Computed values

According to rVV10, a neutral Se vacancy (site 2 of 4) in Ga8TeSe4S3 (P3m1) (48-atom cell) has a computed HOMO-LUMO energy gap ΔEHL of 0.000 eV.